1. Mg2V2O7 (P-1), -3% biaxial strain in the (010) plane, other dimensions held: DFT (r2SCAN) lowest ω_opt(Γ) (< 0 if imaginary) 81.37 cm-1, one-third of the trace of the high-frequency dielectric tensor 3.896, orientationally averaged refractive index in the long-wavelength limit 1.974
2. Co3Si (Pm-3m, #221), biaxial ε∥ = +0.75%, (111) plane: hybrid DFT (HSE06) lowest ω_opt(Γ) (< 0 if imaginary) 181.7 cm-1
3. zinc-blende mercury selenide, biaxial ε∥ = -1%, (110) plane: BEEF-vdW lowest ω_opt(Γ) (< 0 if imaginary) 106.8 cm-1
4. MgGaScSe2Te2 (C2, #5), at the lattice parameters of MgGaAlSe2Te2: DFT (r2SCAN) lowest ω_opt(Γ) (< 0 if imaginary) 54.10 cm-1, one-third of the trace of the high-frequency dielectric tensor 6.806, orientationally averaged refractive index in the long-wavelength limit 2.609